{"compound": "Ge", "system": "complex of an interstitial hydrogen atom and substitutional arsenic (H(i)–As(Ge)), at the measured lattice, charge 0, C3v symmetry", "method": "RPBE", "remark": "the cell may be too small", "H-Ge bond distance at the defect in the 64-site cell with one k-point [Å]": 1.625}